With r²SCAN, we obtain for the nickel gallium antimonide Ni4GaSb3 [Pmm2] a modulus of rigidity of 57 GPa and a Young's modulus of 150 GPa.
With r²SCAN, we obtain for GdMg11Si12O36 [Pmm2] a modulus of rigidity of 107 GPa and a Young's modulus of 275 GPa.
With GGA-PBEsol, we obtain for Ta2RuAu [P4/nmm] a modulus of rigidity of 83 GPa and a Young's modulus of 223 GPa.
Calculations on the cesium scandium selenide CsSc4Se6 [Pmm2] with r²SCAN yield a modulus of rigidity of 20 GPa and a Young's modulus of 50 GPa.
Calculations on Na2SbAsTe4 [P2/m] with r2SCAN+rVV10 yield a modulus of rigidity of 21 GPa and a Young's modulus of 53 GPa.
With r2SCAN+rVV10, we obtain for MgZnAs2 [P212121] a modulus of rigidity of 32 GPa and a Young's modulus of 82 GPa.
Calculations on copper aluminate [P4_122] with r2SCAN+U yield a modulus of rigidity of 91.7 GPa and a Young's modulus of 241 GPa.
Calculations on CuInHfS3 [Cmcm] with r²SCAN yield a modulus of rigidity of 25 GPa and a Young's modulus of 64 GPa.
Calculations on Ti3Ni2Si3 [Cmcm] with r²SCAN yield a modulus of rigidity of 92 GPa and a Young's modulus of 236 GPa.
With r2SCAN+rVV10, we obtain for the thallium copper sulfide TlCuS [Pnma] a modulus of rigidity of 21 GPa and a Young's modulus of 55 GPa.
With r²SCAN, we obtain for Ba6Y6RhPd24Zn8 [R3m] a modulus of rigidity of 31 GPa and a Young's modulus of 84 GPa.
Calculations on the lanthanum magnesium tin oxide La2MgSnO6 [P2_1/c] with r2SCAN+U yield a modulus of rigidity of 78 GPa and a Young's modulus of 198 GPa.
With r²SCAN, we obtain for the Ag-Au-In compound Ag7Au11In2 [P4mm] a modulus of rigidity of 24 GPa and a Young's modulus of 67 GPa.
Calculations on ScAgAl3 [Cmmm] with r²SCAN yield a modulus of rigidity of 36 GPa and a Young's modulus of 95 GPa.
Calculations on the yttrium germanide Y2Ge5 [Immm] with r²SCAN yield a modulus of rigidity of 53 GPa and a Young's modulus of 131 GPa.
With r²SCAN, we obtain for Be2SiC2 [P-4m2] a modulus of rigidity of 222 GPa and a Young's modulus of 496 GPa.